DFT results

ωB97M-V//ωB97X-D3(BJ) run on gaseous ZrMeCl2, name: dichloro(methyl)zirconium (remark: a ground state's spin is unsure) finished: change in the anion's energy on relaxing from the neutral's geometry = -0.07 eV
ωB97M-V//ωB97X-D3(BJ) run on gaseous NiF3, name: nickel trifluoride finished: change in the anion's energy on relaxing from the neutral's geometry = -0.47 eV
ωB97M-V//ωB97X-D3(BJ) run on gaseous CoCl, name: cobalt monochloride finished: change in the anion's energy on relaxing from the neutral's geometry = -0.08 eV
ωB97M-V//ωB97X-D3(BJ) run on gaseous WI, name: tungsten monoiodide (remark: a ground state's spin is unsure) finished: change in the anion's energy on relaxing from the neutral's geometry = -0.09 eV
ωB97M-V//ωB97X-D3(BJ) run on gaseous Fe(CO)(NO), name: carbonyl(nitrosyl)iron (remark: spin-contaminated) finished: change in the anion's energy on relaxing from the neutral's geometry = -0.27 eV
ωB97M-V//ωB97X-D3(BJ) run on gaseous LaF, name: lanthanum monofluoride (remark: spin-contaminated) finished: change in the anion's energy on relaxing from the neutral's geometry = 0.01 eV
ωB97M-V//ωB97X-D3(BJ) run on gaseous SnCl2(NEtMe), name: dichloro(ethylmethylamido)tin finished: change in the anion's energy on relaxing from the neutral's geometry = -0.58 eV
ωB97M-V//ωB97X-D3(BJ) run on gaseous RuI3, name: ruthenium triiodide finished: change in the anion's energy on relaxing from the neutral's geometry = -0.67 eV